surface reaction Ru(CH<sub>3</sub>NC(CH<sub>3</sub>)NCH<sub>2</sub>)_ads → Ru_ads + CH<sub>3</sub>NC(CH<sub>3</sub>)NCH<sub>2</sub>_ads on Ru(0001)
functional: r²SCAN+rVV10//rev-vdW-DF2
remark: the same calculation in rev-vdW-DF2 missed its lab check
activation barrier from the adsorbed reactant: 0.53 eV

decomposition of surface-bound BH<sub>2</sub>Br to surface-bound BHBr and hydrogen adatom on Mo(321)
functional: rev-vdW-DF2
remark: this method missed its lab check
activation barrier from the adsorbed reactant: 0.61 eV
energy of the transition state relative to the gas-phase reactant: -2.35 eV

surface reaction CCCCC(ads) → CCCC(ads) + C(ads) on aluminum-terminated γ-TiAl(110)
functional: rev-vdW-DF2
remark: this method missed its lab check; the saddle has no imaginary mode on a rigid slab
activation barrier from the adsorbed reactant: 1.77 eV

MoO(NH)* dissociation to MoO* + NH* on β-Mo<sub>2</sub>N(001) (Mo/N termination)
functional: optB88-vdW//rev-vdW-DF2
remark: the same calculation in rev-vdW-DF2 missed its lab check
activation barrier from the adsorbed reactant: 1.68 eV

splitting of cyclo[C(CH<sub>2</sub>)CHCHCHCH] into cyclo[C(CH<sub>2</sub>)CCHCHCH] and atomic hydrogen on silicon-terminated PtSi(011) (all species adsorbed, axes b < a < c)
functional: RPBE//rev-vdW-DF2
remark: only an estimate, as no saddle converged
activation barrier from the adsorbed reactant: 1.34 eV
energy of the transition state relative to the gas-phase reactant: -0.30 eV

Ir(cyclo[C(CH<sub>2</sub>)CHCHCHCH])(chd)* dissociation on Ir(211) (forming Ir(chd)* + cyclo[C(CH<sub>2</sub>)CHCHCHCH]*), chd: 1,3-cyclohexadiene
functional: optB88-vdW//rev-vdW-DF2
remark: the same calculation in rev-vdW-DF2 missed its lab check; a pose with a barely broken bond is lower; an earlier saddle may be higher
activation barrier from the adsorbed reactant: 0.12 eV

reaction Ti(N(CH3)2)3(Cp)* → Ti(N(CH3)2)2(Cp)* + N(CH3)2* on Si-terminated C54-TiSi2(111)
functional: r²SCAN+rVV10//rev-vdW-DF2
remark: the same calculation in rev-vdW-DF2 missed its lab check
activation barrier from the adsorbed reactant: 0.80 eV
energy of the transition state relative to the gas-phase reactant: -0.55 eV

C<sub>2</sub>H<sub>2</sub>* → 2 CH* on O-precovered Rh(111) (11.9 O/nm²), lateral cell area: 1.01 nm²
functional: r²SCAN+rVV10//rev-vdW-DF2
remark: the same calculation in rev-vdW-DF2 missed its lab check on clean surfaces' barriers; the layer rearranges into a higher form than its reference, and a lower one may exist; the slab's lower magnetic state isn't used
activation barrier from the adsorbed reactant: 1.45 eV
reverse activation barrier from the separately adsorbed products: 1.30 eV

elementary step WCl<sub>6</sub>* + * → WCl<sub>5</sub>* + Cl* on tetragonal WSi<sub>2</sub>(112) with Si termination
functional: r²SCAN+rVV10//rev-vdW-DF2
remark: the same calculation in rev-vdW-DF2 missed its lab check; the barrier may be too low, as DFT didn't follow the whole path
activation barrier from the adsorbed reactant: 0.01 eV
energy of the transition state relative to the gas-phase reactant: -2.82 eV

the reaction CNH* → NH* + C* on Si-terminated CoSi2(111)
functional: r²SCAN+rVV10//rev-vdW-DF2
remark: the same calculation in rev-vdW-DF2 missed its lab check; the surface itself rearranges
activation barrier from the adsorbed reactant: 1.65 eV